Simulation summary

Formula  Space group  Functional  Remark  Result
trigonal yttrium aluminum tungsten oxide (YAlWO₆)  P312  LAK  -  harmonic average of the effective mass of holes over crystal directions 1.832 m0
SnSiS4  I-4  DFT (PBEsol)  -  harmonic average of the effective mass of holes over crystal directions 0.769 m0; Hill-averaged shear modulus GH 12.00 GPa; Hill Young's modulus EH 29.72 GPa; elastic modulus C11 35.72 GPa; elastic modulus C12 -0.29 GPa
Sn2Ge2Te3Se5  P1  HISS  -  harmonic average of the effective mass of holes over crystal directions 0.421 m0; SnGeSe₄–SnGeTe₄ mixing energy (P-42c endmembers as reference) 6.761 meV atom⁻¹
monoclinic ordered Ba₀.₂₅Sr₀.₂₅Ca₀.₅O₂  C2/m  MS1  doubtful  harmonic average of the effective mass of holes over crystal directions 2.562 m0
monoclinic NaO₅PZr  C2/c  r2SCAN meta-GGA  doubtful  harmonic average of the effective mass of holes over crystal directions 0.864 m0
tetragonal Cl₄KO₂RbRu  I-4m2  HLE17  doubtful  harmonic average of the effective mass of holes over crystal directions 3.926 m0
Al4C2SSe  I-4  r2SCAN+rVV10  -  harmonic average of the effective mass of holes over crystal directions 0.460 m0
rhombohedral cadmium zinc telluride (CdZn₆Te₇)  R3m  DFT (PBEsol)  -  harmonic average of the effective mass of holes over crystal directions 0.263 m0; Hill-averaged shear modulus GH 22.05 GPa; Hill Young's modulus EH 57.46 GPa; elastic modulus C11 82.13 GPa; elastic modulus C12 33.19 GPa